Calculated properties

At the DFT-r2SCAN level, an atom of titanium in place of silicon at the coincidence boundary between (0001)-oriented ruthenium and the Si-terminated (111) face of CoSi2 (one solute atom per 0.86 nm², matched at 7:13 surface cells, rotated by 5.2°, Ru strained by 2% and 2%) (remark: not checked against measurements; an idealized interface, with no sites tried inside the Ru; the conductor would break within itself first) shows an energy to segregate from a substitutional site in bulk CoSi2 to the Ru fracture surface (negative if bound) of 1.40 eV.